Computed values

Within r2SCAN+rVV10, Cr in place of Hf at the 180° domain wall on (010) in polar orthorhombic (Pca21) Hf0.5Zr0.5O2 (with the tetragonal pattern reversed and the polar layers in register, which is locally Pbca, cations ordered in planes that alternate along c, charge -1, defect at (0, 0, 0) of the non-polar parent's cell, one defect per 53 Å² of wall) is found to have a smallest Cr bond length, most stable domain-wall configuration of 1.93 angstrom, a Q_B(Cr), lowest-energy site at the wall of 1.88 e, a magnetic moment of Cr (at its best place at the wall) of 2.75 μB, a min. Cr bond length (preferred domain) of 1.93 angstrom, a q_Bader(Cr) in the preferred domain of 1.88 e and a magnetic moment of Cr (in its preferred domain) of 2.74 μB.